First-principles data

* orthorhombic Hg3Cd3Mg2Se8 (space group P222), v_Hg^{×} (site 1 of 2), 32-atom cell, chemical potentials of the pure elements: r2SCAN (remark: doubtful: it includes the strain energy of another functional's geometry) formation energy 2.93 eV
* hexagonal Na3Sb, (10-11) surface, 8.3 Å slab: revTPSS (remark: doubtful: it includes the strain energy of another functional's geometry) surface energy γ 0.38 J/m^2
* tetragonal HfTi2CN2 (space group I4/mmm), (110) surface, 8.9 Å slab: PET-OMAD-S (machine-learned potential) surface energy γ 1.36 J/m^2
* monoclinic Sn6Ge3PbSi2 (space group C2): PBE formation enthalpy 0.11 eV atom⁻¹
* orthorhombic NbTaSc2O8 (space group Immm), (001) surface, 6.8 Å slab: PBEsol CBM depth below vacuum 4.02 eV
* Mo4SSe4Te3 (space group P3m1), In substituting for Mo (site 1 of 4), 1 in 12: LDA calculated HOMO-LUMO gap 0.000 eV
* gamma-GaSe (space group R3m), sheet, 3 layers: HSE06@PBE CBM depth below vacuum 3.59 eV [experimental value: GaSe (phase not stated): electron affinity = 3.35 eV]
* triclinic CrCsAsPTe7 (space group P1): HSEsol magnetization M 0.27 Bohr magnetons per atom
* trigonal GeSi2C3 (space group P3m1): GFN1-xTB (tight binding) calculated max. energy gap near E_F 1.600 eV, calculated HOMO-LUMO gap 1.600 eV
* orthorhombic Al2In3As5 (space group Imm2), (100) surface, 6.3 Å slab: HSE06@PBE CBM depth below vacuum 4.51 eV
* ZrSnC2 (space group P3m1): HSE06 calculated max. energy gap near E_F 1.120 eV, calculated HOMO-LUMO gap 1.120 eV
* trigonal SiC (space group P3m1), (11-20) surface, 4.6 Å slab: HSE06 calculated bandgap 0.00 eV [experimental value: bulk SiC (3C): band gap = 2.3 eV (indirect; same value listed for 0 K and room temperature)]
* orthorhombic NbTiO4 (space group Cmmm): PBEsol average volume per atom 11.0 Å³ per atom
* cubic NaK3H4 (space group Pm-3m): PBEsol ρ_calc 1.484 g/cc, nearest-neighbor distance averaged over all atoms 2.723 Å, lattice parameter a 5.446 Å, mean Na–neighbor distance (6 nearest neighbors) 2.723 Å, mean K–neighbor distance (6 nearest neighbors) 2.723 Å
* tetragonal Mg3F2Br4 (space group I4/mmm), I_Br, site fraction 1/16: r2SCAN calculated max. energy gap near E_F 3.663 eV, calculated HOMO-LUMO gap 3.663 eV
* H4NF-I, (10-10) surface, 3.8 Å slab: r²SCAN+D3(BJ) CBM depth below vacuum 0.54 eV